{"formula": "ScTeCl", "case": "sheet, on the lattice of GaTeCl", "xc": "DFT-PBEsol", "ionization energy [eV]": 7.14}
{"formula": "Mo1 S2 Se1 Te1 W1", "case": "nanosheet, +0.8% uniaxial strain along a shortest lattice vector", "xc": "DFT-PBEsol", "remark": "doubtful", "ionization energy [eV]": 5.93}